Computed values

Compound	Case	Method	Remark	Energy relative to the mean of the two neighbouring charge states (positive if this form is never stable) [eV]
amorphous Ga-Zn oxide (Ga:Zn = 1:1)	O vacancy (charge +1; the missing O was bonded to 1 Ga and 2 Zn; nearest metals Ga at 1.6 Å, Zn at 1.8 Å, Zn at 2.3 Å, Ga at 3.1 Å and Ga at 3.5 Å)	HSE	not checked against measurements; a learned potential made the glass	0.53
In-Ga-Zn oxide (amorphous, 2:3:1 metal atomic ratio)	O vacancy (charge +1; the missing O was bonded to 1 In, 1 Ga and 1 Zn; nearest metals Ga at 1.7 Å, Zn at 2.0 Å, In at 2.1 Å, In at 3.2 Å and Zn at 3.5 Å)	HSE	not checked against measurements; a learned potential made the glass	0.22